Within r²SCAN+rVV10, CdTe (110) [F-43m] covered by CuAl2 (211) [I4/mcm] (remark: this method failed a lab check: work of separation) is found to have a W_sep of 0.79 J/m2.

ZrB12 (100) [Fm-3m] covered by Nb3Pt (100) [Pm-3n] was studied in r²SCAN+rVV10, where its W_sep equals 5.45 J/m2, its minimum atom–atom distance between film and substrate equals 2.16 Å and its contact potential difference Φ(Nb3Pt) − Φ(ZrB12) equals -0.45 eV.

Pm-3m HoRh(110) on R-3m PdCoO2(01-12) was studied in r²SCAN+rVV10, where its W_sep equals 3.01 J/m2, its minimum atom–atom distance between film and substrate equals 2.17 Å and its contact potential difference Φ(HoRh) − Φ(PdCoO2) equals -1.39 eV.

Within r²SCAN+rVV10, Ti (0001) bonded to Ga-ended 211 MAX-type Ti2GaC (0001) (remark: this method failed its lab check) is found to have a W_sep of 3.94 J/m2 and a W_adh (upper limit 2 × metal surface energy) of 3.94 J/m2.

Within r²SCAN+rVV10, MoS2 (0001) [R3m] covered by In (101) [I4/mmm] (remark: this method failed a lab check: work of separation) is found to have a W_sep of 0.53 J/m2.

CaPdF6 (01-12) [R-3] covered by BaCO3 (101) [Pnma] was studied in r²SCAN+rVV10, where its W_sep equals 0.88 J/m2, its minimum atom–atom distance between film and substrate equals 2.30 Å and its potential step due to the interface dipole equals -1.89 eV.

Within r²SCAN+rVV10, Pbam Ru5Si3(010) on Fm-3m CoSi2(111) is found to have a W_sep of 3.58 J/m2, a minimum atom–atom distance between film and substrate of 2.25 Å and a contact potential difference Φ(Ru5Si3) − Φ(CoSi2) of -0.64 eV.

ZnS (110) [F-43m] covered by SrTa2O6 (100) [Pnma] was studied in r²SCAN+rVV10, where its W_sep equals 1.02 J/m2, its minimum atom–atom distance between film and substrate equals 2.05 Å and its potential step due to the interface dipole equals -2.36 eV.

Within r²SCAN+rVV10, GaN (10-10) [P63mc] covered by Hf2Si (101) [I4/mcm] (remark: this method failed a lab check: work of separation) is found to have a W_sep of 2.94 J/m2.

Within r²SCAN+rVV10, Si (110) [Fd-3m] covered by Y2C (0001) [R-3m] (remark: this method failed a lab check: work of separation) is found to have a W_sep of 3.32 J/m2.

Within r²SCAN+rVV10, InOF (101) [Fddd] covered by CuAl (11-2) [C2/m] (remark: this method failed a lab check: work of separation) is found to have a W_sep of 1.95 J/m2.

Gd2BiO2 (103) [I4/mmm] covered by Ti2AlC (0001) [P63/mmc] was studied in r²SCAN+rVV10, where its W_sep equals 2.61 J/m2, its minimum atom–atom distance between film and substrate equals 2.08 Å and its contact potential difference Φ(Ti2AlC) − Φ(Gd2BiO2) equals 1.00 eV.